DFT results

Formula  Symmetry  Case  Theory  Result  observed
tetragonal Ti2CuSn  P4/mmm  Au atom occupying a Cu lattice site (Au_Cu), 1 in 8  r2SCAN  unit-cell parameter a 3.996 Å; lattice parameter c 4.158 Å; mean dopant–neighbour distance over the 12 closest atoms 2.901 Å; volume change per atom 1.026 %  -
tetragonal Fe6Co2PtNi  P4mm  Al atom occupying a Fe lattice site (Al_Fe) (next to 8 Fe), 8.33% Al  PBEsol  unit-cell parameter a 2.679 Å; lattice parameter c 16.14 Å; mean dopant–neighbour distance over the 8 closest atoms 2.492 Å; volume change per atom 0.471 %  -
Ti2W5  Fmmm  Zr substituting for Ti, 25% Zr  r2SCAN  unit-cell parameter a 3.179 Å; lattice parameter b 4.530 Å; lattice parameter c 31.75 Å; mean dopant–neighbour distance over the 8 closest atoms 2.816 Å; volume change per atom 1.965 %  -
hexagonal Fe  P6/mmm  -  PBEsol  unit-cell parameter a 3.804 Å; lattice parameter c 2.389 Å; volumetric mass density 9.292 g cm⁻³; mean nearest-neighbour distance 2.261 Å; minimum interatomic distance 2.196 Å  Fe (phase not stated): density = 7900 kg/m³ (100 K)